{"compound": "the reaction Al(C2H5)F* → AlF* + C2H5* on Al/Ir-terminated IrAl(110)", "method": "rev-vdW-DF2", "Al-C bond length in the transition state (breaking bond) [Å]": 2.62, "magnitude of the imaginary vibrational wavenumber at the saddle point, slab kept rigid [1/cm]": 173, "total net Bader charge of the adsorbed species in the TS geometry [e]": 0.55, "ZPE correction to the forward barrier [eV]": -0.06}
{"compound": "the reaction Al(CH3CH(CH2)CH3)2(Me-amd)* → Al(CH3CH(CH2)CH3)(Me-amd)* + CH3CH(CH2)CH3* on Al-terminated RuAl(100)", "system": "Me-amd: N,N'-dimethylacetamidinate", "method": "rev-vdW-DF2", "Al-C bond length in the transition state (breaking bond) [Å]": 3.73, "magnitude of the imaginary vibrational wavenumber at the saddle point, slab kept rigid [1/cm]": 142, "total net Bader charge of the adsorbed species in the TS geometry [e]": -0.52, "ZPE correction to the forward barrier [eV]": -0.08}
{"compound": "reaction Al(CH3)(Cp)* → Al(Cp)* + CH3* on Al-terminated θ-CuAl2(001)", "method": "rev-vdW-DF2", "remark": "the barrier may be far too high, as the path may not begin at the reactant's lowest pose; the path may not begin at the reactant's pose", "Al-C bond length in the transition state (breaking bond) [Å]": 2.67, "magnitude of the imaginary vibrational wavenumber at the saddle point, slab kept rigid [1/cm]": 68, "total net Bader charge of the adsorbed species in the TS geometry [e]": -0.41, "ZPE correction to the forward barrier [eV]": 0.02}
{"compound": "breakdown of Al(C2H5)3Cl already adsorbed on Al/Rh-terminated RhAl(110) into Al(C2H5)2Cl* and C2H5*", "method": "rev-vdW-DF2", "Al-C bond length in the transition state (breaking bond) [Å]": 3.12, "magnitude of the imaginary vibrational wavenumber at the saddle point, slab kept rigid [1/cm]": 40, "total net Bader charge of the adsorbed species in the TS geometry [e]": -0.29, "ZPE correction to the forward barrier [eV]": -0.03}
{"compound": "elementary step Al(CH3)2BrCl* + TiBr3* → Ti(CH3)Br3* + Al(CH3)BrCl* on Al-terminated Al3Ti(110)", "method": "rev-vdW-DF2", "remark": "the saddle is only one stage's, and another may be higher; DFT didn't follow the whole path", "Al-C bond length in the transition state (breaking bond) [Å]": 2.39, "dTS(C-Ti), forming bond [Å]": 3.02, "magnitude of the imaginary vibrational wavenumber at the saddle point, slab kept rigid [1/cm]": 44, "total net Bader charge of the adsorbed species in the TS geometry [e]": -1.69, "ZPE correction to the forward barrier [eV]": 0.01}
{"compound": "the reaction Al(CH3)* → Al* + CH3* on Al/Sc-terminated Al3Sc(111) precovered with 13.8 Al per nm²", "system": "1.16 nm² cell", "method": "rev-vdW-DF2", "Al-C bond length in the transition state (breaking bond) [Å]": 2.70, "magnitude of the imaginary vibrational wavenumber at the saddle point, slab kept rigid [1/cm]": 84, "total net Bader charge of the adsorbed species in the TS geometry [e]": -0.49, "ZPE correction to the forward barrier [eV]": -0.03}
{"compound": "ligand loss from Al(CH3CH(CH2)CH3)2Cl* to give Al(CH3CH(CH2)CH3)Cl* and CH3CH(CH2)CH3* on aluminum/nickel-terminated NiAl(110)", "method": "rev-vdW-DF2", "Al-C bond length in the transition state (breaking bond) [Å]": 2.83, "magnitude of the imaginary vibrational wavenumber at the saddle point, slab kept rigid [1/cm]": 44, "total net Bader charge of the adsorbed species in the TS geometry [e]": -0.27, "ZPE correction to the forward barrier [eV]": 0.00}